With GGA-PBEsol, we obtain for orthorhombic PbCaO2 (space group Pnma) (at 8 GPa) (remark: without LO-TO splitting) a maximum zone-center phonon frequency (no LO-TO splitting) of 553 cm^-1.